According to PBEsol ΔSCF on r2SCAN+rVV10 geometries, a B atom (bonded to 3 H, and to O of the surface) of intact adsorbed BH3 on α-quartz SiO₂(0001) surface at a geminal hydroxyl coverage of 9.7 nm⁻² (coverage 0.70 per nm²) (remark: not checked against measurements) has an EB(B 1s) − EB(B 1s of B bonded to 3 H in gas-phase BH₃) of -3.35 eV.